{"formula": "C transport along the Σ11 (332)/[1-10] symmetric tilt grain boundary in face-centred cubic Cu", "xc": "DFT-r2SCAN", "remark": "this method missed its lab check", "segregation energy from the Cu lattice interior, most stable bulk site as reference (negative = stable segregation) [eV]": -0.93}